Simulation summary

Calculations on FeB-type MnB with r2SCAN meta-GGA yield a net magnetic moment μ of 1.04 μB per atom. Experiment gives it a saturation moment per atom of 0.97 μB (0 K).

With GGA-PBEsol, we obtain for TaCo4Cu (F-43m) (+1.5% biaxial strain in the (001) plane) (remark: doubtful) a net magnetic moment μ of 0.46 μB per atom.

Calculations on MgNi2O3 (Cmmm) with GGA-PBEsol yield a net magnetic moment μ of 0.13 μB per atom.

Calculations on CrPd2Ag6 (C2/m) with GGA-PBEsol yield a net magnetic moment μ of 0.44 μB per atom.